Computed values

## InSbCl3I3 in P3
MACE-MPA-0+D3(BJ) (machine-learned potential) results
formation energy per atom: -0.97 eV atom⁻¹

## TaSbSe5 in I4mm
LDA results
remark: doubtful: it includes the strain energy of another functional's geometry
formation energy per atom: 0.16 eV atom⁻¹

## ordered CaZr₀.₅Hf₀.₅O₃ in P4/mmm
SCAN results
remark: doubtful: it includes the strain energy of another functional's geometry
formation energy per atom: -3.54 eV atom⁻¹

## Na4Eu2SiAs4 in Cc
PBE+U results
formation energy per atom: -0.68 eV atom⁻¹

## KLaTi₂O₆ in Amm2
LDA results
remark: doubtful: it includes the strain energy of another functional's geometry
formation energy per atom: -3.42 eV atom⁻¹

## ordered HfGe₀.₅Si₀.₅O₄ in P3m1
MACE-MPA-0 (machine-learned potential) results
formation energy per atom: -2.77 eV atom⁻¹

## Si3CO8 in C2
PBE results
remark: doubtful: it includes the strain energy of another functional's geometry
formation energy per atom: -2.24 eV atom⁻¹

## YSc₂In₃N₆ in C2
rSCAN results
remark: doubtful: it includes the strain energy of another functional's geometry
formation energy per atom: -1.01 eV atom⁻¹